First-principles data

Crystal	System	Method	Remark	Distance from the Cl solute to the nearest Al atom [Å]	Distance from the Cl solute to the nearest Sc atom [Å]	Distance from the Cl solute to the nearest N atom [Å]	net Bader charge of the Cl solute [e]	Atomic volume of the Cl solute (Voronoi) [Å³]
Cl substituted at Al sites of the Al3Sc(111)/wurtzite AlN(000-1) coincidence interface, N-terminated on the AlN side	most stable solute position, Γ = 1/1.16 atoms/nm², 4:13 interface supercell, twisted by 13.9°, AlN lattice strained 3.2% and 3.2%	r2SCAN meta-GGA	an idealized interface, with no sites tried inside the AlN	2.40	2.53	2.87	-0.94	21.1